First-principles data

Crystal  Case  Functional  Remark  Surface diffuseness 1 − p (0 = fully specular)  Excess resistivity × film thickness per surface, thick-film limit [μΩ cm nm]
Si-terminated fluorite CoSi2(100) roughened by 0.5 monolayer of its own atoms on random lattice sites  mean of 2 samples, 113 Å² surface cell  LAK + Boltzmann transport  the same calculation in r2SCAN missed its lab check on pure metals; the bare face reconstructs in this cell  0.704  11.46